DFT results

Crystal & Symmetry & Case & Theory & Remark & Result \\
\hline
a single Ir adatom at an A step (with a square microfacet), with Co in every second site of its edge, of Ir(111) & - & - & RPBE & the adatom is metastable, as it's lower once it enters or rearranges the surface; the added element's arrangement is assumed & step attachment energy at the ascending step edge, relative to the terrace (negative if bound to the step) -1.245 eV \\
scandium and niobium co-doped HfO$_2$, antipolar orthorhombic phase (Pbca), at 3.12% and 3.12% of cation sites, respectively & - & stress-free, one quasi-random Hf30ScNbO64 cell & r²SCAN+rVV10 & - & mean Bader charge on Sc atoms 2.14 e; mean Bader charge on Hf atoms 2.73 e; mean Bader charge on Nb atoms 2.88 e; mean Bader charge on O atoms -1.36 e \\
gas-phase dissociation InMe2Br⁺ → InMe2⁺ + Br & - & - & ωB97M-V//ωB97X-D3(BJ) & not checked against measurements & dissociation energy D_0 0.71 eV \\
bilayer of α-In2Se3-type Ga2Se3 (fourfold side down) on α-In2Se3-type Ga2Se3 (fourfold side up) in AcBbA BaAcB stacking & - & sites lettered from the bottom, anions in capitals & LDA & not checked against measurements & VB edge position relative to E$_{vac}$ on the upper side -6.166 eV; E$_{CBM}$ w.r.t. the vacuum above the top surface -5.367 eV \\
aqueous F⁻ association ([Sr(H$_2$O)$_9$]²⁺ + F⁻ = [SrF(H$_2$O)$_7$]⁺ + 2 H$_2$O) & - & - & ωB97M-V/SMD//B3LYP-D4 with no outer waters & this method missed its lab check; the method's mean absolute error on like measurements is 8.1 log units & binding constant expressed as log10 K at 25 °C 10.8; standard molar Gibbs energy of reaction at 25 °C -61.6 kJ/mol \\
amorphous InGaZnO4 of low density (5.24 g/cm³) & - & O atom (bonded to 2 In and 2 Zn; 3.48 Å from the defect) at an O vacancy holding one H (charge +1; as H on metal; the missing O was bonded to 1 In, 2 Ga and 1 Zn; nearest metals Ga at 2.0 Å, Ga at 2.0 Å, Zn at 2.1 Å, In at 2.4 Å and Zn at 3.7 Å) & r2SCAN & such values missed their lab check; a learned potential made the glass; the structure isn't a minimum in HSE06 & NQCC C_Q for ¹⁷O -3.61 MHz; electric field gradient asymmetry parameter 0.69 \\
C$_2$H$_6$ adsorbed on Si$_{0.5}$Ge$_{0.5}$(100) with OH on the Si and H on the Ge of each dimer, on alternate sides of the row & - & coverage 0.82 per nm², intact & ωB97M-V//r²SCAN+rVV10 & not checked against measurements; one random arrangement of the alloy & adsorption energy (negative if bound) -0.25 eV \\
4H-SiC & P63mc & Ta on C's site, on the 2a site with 4 Si neighbours at a mean 1.89 Å, in the growth that favours it most, with chemical potentials relative to the elements of -0.98 eV for Ta and -0.39 eV for C & r²SCAN with HSE06 band edges & not converged with the cell's size; an unsure finite-size correction; not checked against measurements & defect formation energy of the +3 charge state for E$_F$ at the valence band edge 5.90 eV \\
CH$_3$I(ads) on Si-terminated WSi$_2$(112), tetragonal phase & - & - & detailed balance with unit sticking on rev-vdW-DF2 & this method missed its lab check on binding energies & log10(k$_{des}$/s⁻¹) at 200 °C 9.8; log10(k$_{des}$/s⁻¹) at 300 °C 10.6; log10(k$_{des}$/s⁻¹) at 400 °C 11.1 \\
TiHN_ad → TiH_ad + N_ad on TiN(100) (mixed N and Ti termination) & - & - & r²SCAN+rVV10//rev-vdW-DF2 & this method puts whole depositions too far uphill & reaction energy with each species adsorbed separately 3.12 eV \\
bare Mo(110) slab & - & C atom (bonded to 3 H and Si; one of 3 alike) of intact adsorbed SiMe3Cl, coverage 0.89 per nm² & r²SCAN+rVV10 & at best metastable, as a reacted form is lower & C-H bond length (min) 1.09 Å; length of the longest carbon–hydrogen bond 1.10 Å; d_C-Si 1.85 Å; height above the topmost non-hydrogen atom of the adsorbate-free surface 3.5 Å \\
reaction Hacac* → acac* + H* on Al/Ir-terminated IrAl(110) & - & Hacac: acetylacetone (enol), acac: acetylacetonate & r²SCAN+rVV10//rev-vdW-DF2 & not checked against measurements & reaction energy with each species adsorbed separately -0.62 eV \\
amorphous mixed oxide of indium, gallium and zinc in the atomic proportions 3:1:1 & - & In atom (bonded to 6 O at 2.11 to 2.26 Å), defect-free, quenched sample 2 & r2SCAN & such values missed their lab check, which had only other elements; a learned potential made the glass & indium-115 quadrupolar coupling C_Q 185 MHz; electric field gradient asymmetry parameter 0.84 \\
aqueous [BF3-F]⁻ & - & before any attack on the bond shown by the dash & B3LYP-D4/C-PCM & - & B–F(leaving group) distance 1.411 Å \\
1T-HfS$_2$ & - & Mg interstitial & r²SCAN+rVV10 with HSE06 band edges + a hydrogenic model with r²SCAN's band mass & a lower state may be missing & ε(2+/1+) − E$_v$ 1.76 eV; E$_c$ − ε(2+/1+) 0.10 eV; ε(1+/0) − E$_v$ 1.83 eV; E$_c$ − ε(1+/0) 0.02 eV \\
CsCl-type NiAl(110) / 4 atomic planes of bcc Ta(110) / CsCl-type NiAl(110) junction & - & listed from the bottom up, matched at 4:6:4 surface cells, each crystal's close-packed rows turned from the last one's by 16° then 16° & RPBE & the same calculation in r2SCAN missed its lab check; an idealized interface & Dupré work of adhesion W$_A$ between Ta and the NiAl on top of it 3.24 J m⁻² \\
amorphous mixed oxide of indium, gallium and zinc in the atomic proportions 5:1:3 & - & H atom (neighbours Zn at 1.74 Å (which has 3 O), In at 1.89 Å (5 O); nearest O at 2.59 and 2.61 Å) at an O vacancy holding two H (charge 0; as two H on metals; the missing O was bonded to 3 In and 1 Zn; nearest metals In at 2.0 Å, In at 2.5 Å, Zn at 2.5 Å, In at 2.7 Å and In at 2.8 Å) & LAK on r²SCAN geometries & such values missed their lab check, which had only other elements; a learned potential made the glass; includes a lasting rearrangement of the glass & ²H quadrupole coupling C_Q (eQV_zz/h) 0.052 MHz; electric field gradient asymmetry parameter 0.41 \\
MoSi$_2$N$_4$ (monolayer, freestanding) with Si in place of one inner N atom & - & - & r²SCAN+rVV10 & the same atoms are lower as another defect; not checked against measurements & formation energy when neutral (from diamond-structure Si and N2 gas) 7.03 eV \\
bare (001) face of TiSi$_2$ in the C54 structure (Strukturbericht notation) & - & reaction [CH3O]* + Ru(tmm)(CO)3 → [CH3O]Ru(tmm)(CO)2* + CO (Ru(tmm)(CO)3 = tricarbonyl(trimethylenemethane)ruthenium) at a full inhibitor layer of trimethoxy(propyl)silane (bound by Si(nPr)(OMe)3 → SiC5H13O2* + CH3O*; 1.3 per nm²), 1.57 nm² cell & r²SCAN+rVV10 & not checked against measurements; other bonds change too; the separated products may be too high; the slab has a lower form & E(separated products) − E(separated reactants) 1.18 eV \\
the reaction Al(CH3)3Br* → Al(CH3)2Br* + CH3* on Al/Sc-terminated Al3Sc(111) & - & - & rev-vdW-DF2 & an earlier saddle may be higher & Al-C bond length in the transition state (breaking bond) 2.96 Å; transition-state imaginary-mode wavenumber with immobile slab atoms, sign dropped 17 cm-1; q$_{ads}$(TS), net Bader charge -0.83 e; ΔE$_{ZPE}$‡ for the forward reaction 0.01 eV \\
reaction Si2H6* → 2 SiH3* on Ni/Si-terminated NiSi(111) precovered with 2.6 Si per nm² & - & 1.16 nm² cell & harmonic transition-state theory on RPBE//rev-vdW-DF2 & the reactant is unbound in this method, so this means little & log10 of the forward rate constant in s⁻¹ at 200 °C -0.7; log10 of the forward rate constant in s⁻¹ at 300 °C 1.2; log10 of the forward rate constant in s⁻¹ at 400 °C 2.6 \\
rutile TiO$_2$ with 2 Ti replaced by Al and 1 oxygen vacancy in a supercell of 8 formula units & - & lowest arrangement found, (100) film at -1% biaxial strain, space group P1, the ideal rutile cell's axes & LDA & the same calculation in r2SCAN+rVV10 missed its lab check; r2SCAN+rVV10 missed a lab check of how strain shifts anatase's soft mode; undoped rutile TiO2 comes out much too soft & soft-mode frequency along the a axis 121 cm-1; ω$_{soft}$ (E ∥ b) 121 cm-1; frequency of the c-polarised soft phonon 162 cm-1; fractional soft-mode contribution to ε$_{ion}$ along a 0.12; relative weight of the soft mode in the phonon part of the permittivity (E ∥ b) 0.11; relative contribution of the soft mode to the lattice dielectric constant along c 0.49 \\
the gas-phase reaction [AlMe2(OH)]2 → 2 AlMe2(OH) & - & - & r²SCAN-D4//PBE0-D3(BJ) & not checked against measurements & heat of dissociation at 298 K 234.3 kJ/mol \\
SiH$_2$I$_2$ on the 2×1 reconstructed Si(100) surface terminated by one Cl per dimer atom & - & coverage 0.85 per nm², intact & ωB97M-V//r²SCAN+rVV10 & not checked against measurements; at best metastable, as a reacted form is lower in r2SCAN+rVV10 & adsorption energy (negative if bound) -0.39 eV \\
amorphous In-Zn mixed oxide with a molar In-to-Zn ratio of 1:3 & - & In atom (with a share of the trapped electrons; neighbours O at 2.11, 2.24, 2.26 and 2.44 Å; nearest metal Zn at 2.74 Å; 1.89 Å from the defect) at an O vacancy (charge 0; the missing O was bonded to 1 In and 3 Zn; nearest metals Zn at 1.7 Å, In at 1.9 Å, Zn at 2.1 Å, Zn at 2.4 Å and Zn at 3.2 Å) & r²SCAN ΔSCF & not checked against measurements; a learned potential made the glass; it may ionize in a larger cell & In 3d core-level shift (CLS) from the mean In binding energy in the pristine film -0.50 eV \\
Al$_2$Au & Fm$\bar{3}$m, cubic & Au vacancy defect & r²SCAN + dilute-defect thermodynamics with r²SCAN vibrations & this method missed its lab check on diffusion in compounds & log₁₀ of the thermal-equilibrium defect concentration per lattice site at 400 °C at exact stoichiometry -14.3; log10 of the equilibrium defect site fraction (per lattice site) at 400 °C, 0.2 at.% Al excess -9.4; log10 of the equilibrium defect site fraction (per lattice site) at 400 °C, 0.2 at.% Au excess -19.3 \\
binding of Cl⁻ to [WCl$_5$(H$_2$O)] in water to give [WCl$_6$]⁻ and H$_2$O & - & - & PBE0-D3(BJ)/SMD//B3LYP-D4 with no outer waters & the same calculation in ωB97M-V/SMD missed its lab check; the method's mean absolute error on like measurements is 8.8 log units; a structure keeps a stray imaginary mode & binding constant expressed as log10 K at 25 °C 11.8 \\
Al$_2$O$_3$ & R$\bar{3}$c, rhombohedral & corundum-type structure, in shear on (0001) along [1-100], other stresses relaxed & RPBE & - & true stress in shear at 17.5% strain 12.8 GPa; true stress in shear at 19.2% strain 12.5 GPa; true stress in shear at 21% strain 12.0 GPa \\
O3 adsorbed on hydroxylated wurtzite ZnO(10-10), with 3.0 terminal OH, 3.0 bridging OH and 3.0 H2O per nm² & - & coverage 0.75 per nm², intact & r²SCAN+rVV10 & not checked against measurements; the gap nearly closes, so it's sensitive to the cell and method & adsorption energy (negative if bound) -0.46 eV \\
O-covered Ru(10$\bar{1}$0) at a coverage of 4.4 O atoms/nm², starting from the clean surface & - & 0.92 nm² cell & RPBE//r²SCAN+rVV10 & r2SCAN+rVV10 missed its lab check on level shifts; r2SCAN+rVV10's magnetism here may be an artefact & electron work function 5.12 eV; ΔΦ relative to the unmodified surface 0.56 eV \\
Al(CH$_3$CH(CH$_3$)O)(C$_2$H$_5$)$_2$* → Al(C$_2$H$_5$)$_2$* + CH$_3$CH(CH$_3$)O* on the Al-terminated γ-TiAl(110) surface & - & - & harmonic transition-state theory on RPBE//rev-vdW-DF2 & a reactant or product has no intact minimum & log10 of the forward rate constant in s⁻¹ at 200 °C 4.8; log10 of the forward rate constant in s⁻¹ at 300 °C 6.2; log10 of the forward rate constant in s⁻¹ at 400 °C 7.3; log10 of the reactive sticking coefficient at 300 °C -8.8 \\
hydroxylated m-ZrO$_2$(001) (7.5 bridging OH nm⁻²) & - & reaction O-H* + Zr(NMe2)4 → O-Zr(NMe2)3* + HNMe2 (first ligand exchange), 1.07 nm² cell & r²SCAN+rVV10 & not checked against measurements; crowded by its periodic images & adsorption energy before reaction, E(adsorbed) − E(separated) -2.35 eV \\